Simulation summary

Within PET-MAD-S 1.6 (machine-learned potential), Au$_{2}$Ba$_{2}$In (Immm) (remark: without LO-TO splitting) is found to have an ω$_{max}$(Γ) of 99 cm⁻¹.

Within EAM (force field), AlNi$_{2}$Pd (P4/mmm) (under uniaxial strain of -1.5% in the [001] direction, other dimensions fixed) (remark: without LO-TO splitting) is found to have an ω$_{max}$(Γ) of 307 cm⁻¹.

BaGaPdSr (R3m) (at 2 gigapascals) was studied in DFT-HSE06 (remark: without LO-TO splitting), where its ω$_{max}$(Γ) equals 180 cm⁻¹.

Within PET-OMat-S (machine-learned potential), Ge$_{2}$SiSn$_{3}$ (P3m1) (remark: without LO-TO splitting) is found to have an ω$_{max}$(Γ) of 321 cm⁻¹.

HgPb$_{3}$Se$_{3}$Te (R3m) (at 2 gigapascals) was studied in GFN1-xTB (tight binding) (remark: without LO-TO splitting), where its ω$_{max}$(Γ) equals 159 cm⁻¹.

Within WC, In$_{2}$S$_{3}$Y (P-3m1) (remark: without LO-TO splitting) is found to have an ω$_{max}$(Γ) of 256 cm⁻¹.

Within MACE-MPA-0 (machine-learned potential), AlNSc$_{2}$V (P4/mmm) (remark: without LO-TO splitting) is found to have an ω$_{max}$(Γ) of 469 cm⁻¹.

NaRhTe2 (P-3m1) was studied in DFT-PBEsol (remark: doubtful; without LO-TO splitting), where its ω$_{max}$(Γ) equals 207 cm⁻¹.

Cd$_{3}$Se$_{2}$Sn$_{3}$Te$_{4}$ (C2/m) (same cell size and shape as Pb$_{3}$Sn$_{3}$Se$_{2}$Te$_{4}$) was studied in DFT-PBEsol (remark: without LO-TO splitting), where its ω$_{max}$(Γ) equals 127 cm⁻¹.

Within PET-MAD-S 1.6 (machine-learned potential), BaSrCdMoO6 (F-43m) (on the lattice of BaSrZnMoO6) (remark: without LO-TO splitting) is found to have an ω$_{max}$(Γ) of 932 cm⁻¹.

Al$_{3}$Ga$_{2}$P$_{3}$Sb$_{2}$ (Imm2) was studied in DFT-r2SCAN (remark: without LO-TO splitting), where its ω$_{max}$(Γ) equals 423 cm⁻¹.

Within DFT-r2SCAN, MnMo$_{2}$Pt$_{4}$V (Cmmm) (remark: doubtful; without LO-TO splitting) is found to have an ω$_{max}$(Γ) of 266 cm⁻¹.

Within PET-OMAD-S (machine-learned potential), BeKSb (P-6m2) (remark: without LO-TO splitting) is found to have an ω$_{max}$(Γ) of 497 cm⁻¹.

Within DFT-PBEsol, Al$_{3}$As$_{3}$In$_{2}$P$_{2}$ (R3m) (remark: without LO-TO splitting) is found to have an ω$_{max}$(Γ) of 441 cm⁻¹.

Within DFT-HSE06, Mg$_{5}$S$_{2}$Te$_{4}$Zn (P3m1) (remark: without LO-TO splitting) is found to have an ω$_{max}$(Γ) of 374 cm⁻¹.

BGaTi (P-6m2) (ε$_{biax}$ = +1% in the (0001) plane) was studied in DFT-PBEsol (remark: without LO-TO splitting), where its ω$_{max}$(Γ) equals 613 cm⁻¹.